Computed values

When a neutral iron-site vacancy (V$_{Fe}$) in intermetallic FeNi$_{4}$ (I4/m) (30-atom cell) is calculated with PBE, the average outward breathing displacement of the defect's nearest neighbours is -0.023 Å and the maximum displacement of a host atom from its unrelaxed position is 0.044 Å.
When a neutral hafnium-site vacancy (V$_{Hf}$) in hafnium titanium nitride HfTi$_{2}$N$_{3}$ (P-3m1) (24-atom cell) is calculated with r2SCAN, the average outward breathing displacement of the defect's nearest neighbours is 0.081 Å and the maximum displacement of a host atom from its unrelaxed position is 0.107 Å.
When a neutral sulfur-on-selenium antisite (S$_{Se}$) (site 1 of 2) in Pt$_{2}$SSe$_{2}$Te (P3m1) (24-atom cell) is calculated with PBE+D3(BJ), the average outward breathing displacement of the defect's nearest neighbours is -0.029 Å and the maximum displacement of a host atom from its unrelaxed position is 0.081 Å.
When a neutral nitrogen-site vacancy (V$_{N}$) (site 3 of 5) in indium gallium aluminum nitride InGa$_{2}$Al$_{2}$N$_{5}$ (R3m) (30-atom cell) is calculated with PBEsol, the average outward breathing displacement of the defect's nearest neighbours is -0.034 Å and the maximum displacement of a host atom from its unrelaxed position is 0.039 Å.
When a neutral germanium-site vacancy (V$_{Ge}$) in zirconium silver germanide Zr$_{3}$Ag$_{4}$Ge$_{2}$ (P31m) (27-atom cell) is calculated with PBE, the average outward breathing displacement of the defect's nearest neighbours is -0.072 Å and the maximum displacement of a host atom from its unrelaxed position is 0.419 Å.
We ran PBE on a neutral oxygen-site vacancy (V$_{O}$) (site 3 of 3) in BST50 (Imm2) (30-atom cell) and found that its average outward breathing displacement of the defect's nearest neighbours is 0.081 Å and its maximum displacement of a host atom from its unrelaxed position is 0.114 Å.
When a neutral O vacancy (site 1 of 3) in Ta2O5 (Cmmm) (28-atom cell) is calculated with PBEsol, the average outward breathing displacement of the defect's nearest neighbours is 0.056 Å and the maximum displacement of a host atom from its unrelaxed position is 0.215 Å.
When a neutral niobium-on-hafnium antisite (Nb$_{Hf}$) in HfNbCN (P4/mmm) (32-atom cell) is calculated with PBE, the average outward breathing displacement of the defect's nearest neighbours is 0.011 Å and the maximum displacement of a host atom from its unrelaxed position is 0.029 Å.
We ran PBEsol on a neutral Al vacancy (site 1 of 3) in GaAl3O6 (R3) (40-atom cell) and found that its average outward breathing displacement of the defect's nearest neighbours is 0.166 Å and its maximum displacement of a host atom from its unrelaxed position is 0.310 Å.
We ran PBEsol on a neutral N-on-As antisite in Ga3AlN2As2 (Cmm2) (32-atom cell) and found that its average outward breathing displacement of the defect's nearest neighbours is -0.357 Å and its maximum displacement of a host atom from its unrelaxed position is 0.395 Å.
When a neutral cesium-site vacancy (V$_{Cs}$) in cesium rubidium zirconium chloride CsRbZrCl$_{6}$ (F-43m) (36-atom cell) is calculated with PBE, the average outward breathing displacement of the defect's nearest neighbours is 0.033 Å and the maximum displacement of a host atom from its unrelaxed position is 0.051 Å.
We ran r2SCAN on a neutral magnesium-site vacancy (V$_{Mg}$) in MgSn$_{2}$SSe$_{2}$ (P-3m1) (24-atom cell) and found that its average outward breathing displacement of the defect's nearest neighbours is 0.172 Å and its maximum displacement of a host atom from its unrelaxed position is 0.310 Å.
We ran r2SCAN on a neutral Fe-on-S antisite in pyrite FeS2 (Pa-3) (24-atom cell) and found that its average outward breathing displacement of the defect's nearest neighbours is 0.021 Å and its maximum displacement of a host atom from its unrelaxed position is 0.032 Å.
When a neutral tellurium-site vacancy (V$_{Te}$) (site 1 of 3) in WMoSeTe$_{3}$ (P3m1) (24-atom cell) is calculated with rev-vdW-DF2, the average outward breathing displacement of the defect's nearest neighbours is -0.092 Å and the maximum displacement of a host atom from its unrelaxed position is 0.120 Å.
We ran PBE on a neutral hafnium-site vacancy (V$_{Hf}$) in hafnium nitride (I4/mmm) (under +0.75% of biaxial strain in the (001) plane, 32-atom cell) and found that its average outward breathing displacement of the defect's nearest neighbours is 0.060 Å and its maximum displacement of a host atom from its unrelaxed position is 0.066 Å.
When a neutral S vacancy (site 2 of 8) in TaWMo2S8 (P3m1) (36-atom cell) is calculated with r2SCAN+D3(BJ), the average outward breathing displacement of the defect's nearest neighbours is 0.174 Å and the maximum displacement of a host atom from its unrelaxed position is 0.362 Å.
When a neutral tantalum-site vacancy (V$_{Ta}$) in TaSTe (I-4m2) (24-atom cell) is calculated with r2SCAN, the average outward breathing displacement of the defect's nearest neighbours is 0.013 Å and the maximum displacement of a host atom from its unrelaxed position is 0.546 Å.
When a neutral indium-site vacancy (V$_{In}$) in indium gallium nitride InGa$_{2}$N$_{3}$ (P6$_{3}$mc) (36-atom cell) is calculated with PBEsol, the average outward breathing displacement of the defect's nearest neighbours is 0.045 Å and the maximum displacement of a host atom from its unrelaxed position is 0.195 Å.
We ran LDA on a neutral germanium-site vacancy (V$_{Ge}$) in SiGe (P3m1) (36-atom cell) and found that its average outward breathing displacement of the defect's nearest neighbours is -0.307 Å and its maximum displacement of a host atom from its unrelaxed position is 0.312 Å.
When a neutral indium-site vacancy (V$_{In}$) in scandium indium aluminum oxide Sc$_{2}$InAlO$_{6}$ (R3) (40-atom cell) is calculated with PBE, the average outward breathing displacement of the defect's nearest neighbours is 0.164 Å and the maximum displacement of a host atom from its unrelaxed position is 0.334 Å.
When a neutral Rh-on-Ru antisite in RuRhAl2 (P4/mmm) (32-atom cell) is calculated with PBEsol, the average outward breathing displacement of the defect's nearest neighbours is 0.014 Å and the maximum displacement of a host atom from its unrelaxed position is 0.015 Å.
When a neutral sulfur-site vacancy (V$_{S}$) in manganese sulfide (R-3m) (28-atom cell) is calculated with PBEsol, the average outward breathing displacement of the defect's nearest neighbours is -0.281 Å and the maximum displacement of a host atom from its unrelaxed position is 0.757 Å.
When a neutral Si-on-Zn antisite (site 2 of 2) in ZnSiO3 (Cm) (30-atom cell) is calculated with PBEsol, the average outward breathing displacement of the defect's nearest neighbours is -0.139 Å and the maximum displacement of a host atom from its unrelaxed position is 1.092 Å.
We ran rVV10 on a neutral sulfur-site vacancy (V$_{S}$) (site 2 of 2) in SnPt$_{3}$S$_{4}$Se$_{4}$ (P2/m) (24-atom cell) and found that its average outward breathing displacement of the defect's nearest neighbours is 0.040 Å and its maximum displacement of a host atom from its unrelaxed position is 0.135 Å.